First-principles data

We ran LAK on r2SCAN geometries on an O atom (bonded to 1 Ga and 2 Zn; 2.79 Å from the defect) at an O vacancy holding one H (charge +1; as H on metal; the missing O was bonded to 1 In and 2 Ga; nearest metals Ga at 1.8 Å, Ga at 1.8 Å, In at 2.2 Å, Zn at 3.4 Å and In at 3.4 Å) in InGaZnO4 in a low-density amorphous state at 5.53 g/cm³ (remark: such values missed their lab check; a learned potential made the glass) and found that its quadrupole coupling C_Q of ¹⁷O is 4.90 MHz.